DFT results

Compound, Symmetry, System, Method, Remark, Result
intermetallic Sc5RhGa4, No. 123, "(110) surface, 9.3 Å film", r2SCAN+SOC, doubtful: it includes the strain energy of another functional's geometry, surface energy σ 1.33 J m⁻²
intermetallic AgCu9, No. 47, "neutral Cu vacancy (site 3 of 5), 40-atom cell", DFT-PBEsol, -, density of states N(E) averaged over approximately EF ± 0.4 eV 0.298 states/eV per atom
Zr4C2TeSe, No. 187, "(11-20) surface, 6.9 Å film", DFT-HSE06, doubtful: it includes the strain energy of another functional's geometry, surface energy σ 1.90 J m⁻²
Hf2Ni12Si7, P-3, -, HISS, -, density of states N(E) averaged over approximately EF ± 0.4 eV 0.329 states/eV per atom